Simulation summary

formula & case & method & remark & reaction energy (each species adsorbed separately) [eV] \\
\hline
the reaction cyclo[C(CH2CH3)(O)CHCHCHCH]* → cyclo[C(CH2CH3)(O)CHCCHCH]* + H* on Ir(100) & - & optB88-vdW//rev-vdW-DF2 & not checked against measurements & 0.41 \\
reaction Rh(cod)* + O* → Rh(cyclo[CCH$_{2}$CH$_{2}$CHCHCH$_{2}$CH$_{2}$CH])* + OH* on Rh(100) & cod: 1,5-cyclooctadiene & RPBE//rev-vdW-DF2 & this method puts whole depositions too far uphill & 0.24 \\